Calculated properties

We ran r2SCAN on a Ti₃Si gate on a-Al₂O₃ (remark: a learned potential made the glass; this method failed a lab check: effective work function on HfO₂) and found that its effective work function of the metal on the dielectric is 3.65 eV.